Computed values

compound & space group & system & method & volume [Å³/atom] \\
\hline
Ag2ZnSiS4 & Pc & -1.5% isotropic strain within the (010) plane & DFT (LDA) & 19.4 \\